DFT results

When B₃NP₂ [#156] (-0.75% [112̄0] uniaxial strain) is calculated with DFT (PBE), the lattice parameter a is 3.017 Å, the lattice constant c is 15.03 Å, the volumetric mass density is 3.053 g/cm^3, the average nearest-neighbor distance is 1.775 Å, the d_min(P–first shell) is 1.875 Å and the d_max from P to its first coordination shell is 1.977 Å.